Simulation summary

| formula | symmetry | method | density [g/cm³] | energy above competing phases [meV/atom] | cohesive energy [eV/atom] |
|---|---|---|---|---|---|
| sodium hexafluoroplumbate (Na2PbF6) | P-31m | r2SCAN+rVV10 | 4.56 | 75 | 3.71 |